{"compound": "Ir3CuAl4", "space_group": "P4/mmm", "system": "(110) surface, 8.4 Å film", "method": "PBEsol", "surface energy [J/m²]": 1.9}